Simulation summary

Q: What does optB88-vdW give for the Ga3AuRh(110) surface (C2/m, no. 12) (slab thickness = 13.1 Å)?
A: The DOS near E_F (about ±0.2 eV) is 0.343 states/eV per atom.

Q: What does r²SCAN+rVV10 give for the Ni5Co4(100) surface (I4/mmm, no. 139) (slab thickness = 11.0 Å)?
A: The DOS near E_F (about ±0.2 eV) is 0.949 states/eV per atom, the spin polarisation near the Fermi level is -71.69 % and the maximum local spin moment is 2.126 μ_B.

Q: What does r²SCAN+SOC give for PtHfGe (P-62m, no. 189)?
A: The DOS near E_F (about ±0.2 eV) is 0.328 states/eV per atom.

Task: estimate the r²SCAN+SOC result for the (010) surface of TaSiC2 (Cm) (6.5 Å film) (remark: doubtful).
Answer: DOS near E_F (about ±0.2 eV) 0.135 states/eV per atom